- Co₂PdSi₂ in P4/mbm: DFT (PBEsol) (remark: without LO-TO splitting) highest phonon wavenumber at q = 0 (without LO–TO splitting) 429 cm^-1
- ScAl₆BN₈ in P3m1: DFT (PBEsol) (remark: without LO-TO splitting) highest phonon wavenumber at q = 0 (without LO–TO splitting) 1121 cm^-1